formula	space group	case	theory	lowest optical phonon at the zone centre (negative if imaginary) [cm⁻¹]	mean electronic relative permittivity
MgZnO2	R3m	+0.8% biaxial strain in the (0001) plane	DFT-PBE	120.3	3.854